Computed values

[DFT-r2SCAN] yttrium cobalt boride (YCo₂B₂) in I4/mmm, (103) surface plane, spin-unpolarized: WF = 3.91 eV
[DFT-r2SCAN] Sc₂Zr₇O₂N₈ (0001) in R3̄m: WF = 5.07 eV
[r2SCAN+U] magnesium orthovanadate in P4₃32: ΔH_f = -2.76 eV per atom
[r2SCAN+rVV10] magnesium cadmium beryllium telluride (MgCdBe₂Te₄) in Pc: crystal density = 5.00 g/cm^3, decomposition energy ΔE_d (compound minus competing phases) = 28 meV atom⁻¹, cohesive energy = 3.21 eV per atom
[DFT-r2SCAN] Ba3PO2N2H in P21/c: ΔH_f = -1.83 eV per atom
[DFT-HSE06] cesium lead tin oxide (Cs₈Pb₇SnO₁₂) in Pm: ΔH_f = -1.22 eV per atom
[DFT-r2SCAN] ilmenite-type zinc metatitanate (0001) in R3̄: E_ad (intact CH₄, r2SCAN) = -0.16 eV
[DFT-r2SCAN] lithium copper antimonide (LiCu₄Sb) in F4̄3m: volume = 13.9 Å^3/atom
[DFT-r2SCAN] europium cobalt boride (EuCo₂B₂) in I4/mmm, (001) surface plane: E_ad (intact CH₄, r2SCAN) = -0.17 eV
[DFT-HSE06] copper zinc scandium telluride (Cu₃ZnScTe₄) in P4̄3m: theoretical E_gap = 2.00 eV
[DFT-r2SCAN] zinc gallium sulfide (Zn₂Ga₂S₅) in C2: ΔH_f = -0.89 eV per atom
[the study of doping limits (r2SCAN+rVV10, against HSE06's band edges)] potassium gallium antimonide (K₃GaSb₂) in Ibam: n-type Fermi-level limit below E_C = 0.09 eV